{"formula": "orthorhombic Li₂Ga₂TiGeO₈", "sg": "P222₁, no. 17", "xc": "r²SCAN", "bulk modulus [GPa]": 167}
{"formula": "orthorhombic Hf₃RuSi₃", "sg": "Cmcm, no. 63", "xc": "r²SCAN", "bulk modulus [GPa]": 181}
{"formula": "tetragonal In₂GeTe", "sg": "P-4m2, no. 115", "xc": "r2SCAN+rVV10", "bulk modulus [GPa]": 46}
{"formula": "Th2PO2", "sg": "P-3m1", "xc": "r²SCAN", "bulk modulus [GPa]": 138}
{"formula": "monoclinic Mg₂FeTi₃N₆", "sg": "C2/m, no. 12", "xc": "r²SCAN", "bulk modulus [GPa]": 230}
{"formula": "rhombohedral BeSnO₃", "sg": "R-3c, no. 167", "xc": "r²SCAN", "bulk modulus [GPa]": 210}
{"formula": "tetragonal Mn₂Ni₃Sn₂", "sg": "P-4m2, no. 115", "xc": "r²SCAN", "bulk modulus [GPa]": 129}
{"formula": "alpha-silver metavanadate", "xc": "r2SCAN+U", "bulk modulus [GPa]": 42}